First-principles data

hybrid DFT (HSE06) gives AsOBr (space group C2) a calculated band gap of 3.67 eV.